{"compound": "clean Ru(0001)", "system": "reaction MoCl5 → MoCl4* + Cl* at a full inhibitor layer of butanal (bound by butanal → C4H7O* + ½ H2; 3.8 per nm²), less one molecule per cell,, A = 1.57 nm², P = 10 Pa", "method": "transition-state theory on optB88-vdW//r2SCAN+rVV10", "remark": "not checked against measurements; from a constrained structure, not a true saddle; the inhibitors move aside, over an unknown barrier; the product can fall back, so it assumes a further step that takes 1 s; with estimated vibrations", "log10 of the site-normalized net reaction rate in s⁻¹ at 250 °C, with competing channels neglected": -0.4, "log10 of the site-normalized net reaction rate in s⁻¹ at 400 °C, with competing channels neglected": -0.2, "log10 of the site-normalized net reaction rate in s⁻¹ at 550 °C, with competing channels neglected": 0.0}
{"compound": "Mo(110)-(2×1)-O (θ = 1/2, 3-fold hollow sites)", "system": "surface O atom (bonded to H and 2 Mo; donating an H bond to O; 0.5 Å above the adsorbate-free surface's top heavy atom) beside reacted HCOOH (split into CHO2 (on Mo) and H (on O)), adsorbed at an areal density of 0.89/nm²", "method": "r2SCAN+rVV10", "remark": "other products may be lower", "O–H bond length [Å]": 0.97, "distance from O to its nearest bonded Mo neighbour [Å]": 2.09, "maximum bond distance r_max(O–Mo) [Å]": 2.11, "H···acceptor distance of the hydrogen bond donated to O [Å]": 2.02}
{"compound": "bond scission of adsorbed NH₂NH that gives NHNH* and H* on tungsten (110)", "method": "rev-vdW-DF2", "breaking N-H bond distance at the TS [Å]": 1.39, "magnitude of the imaginary frequency at the transition state in the rigid-slab approximation [cm-1]": 1433, "net atomic Bader charges summed over the adsorbate in the transition state [e]": -0.82, "ZPE difference between transition state and initial state [eV]": -0.25}
{"compound": "V3P", "space_group": "P42/n", "method": "r2SCAN+rVV10//rev-vdW-DF2", "remark": "not checked against measurements", "enthalpy of formation (from solid V and black phosphorus) [eV atom⁻¹]": -0.75}